First-principles data

Calculations on KGe3NbO9 (space group P-6c2) with r2SCAN meta-GGA (remark: without LO-TO splitting) yield a maximum zone-center phonon frequency (no LO-TO splitting) of 972 cm-1.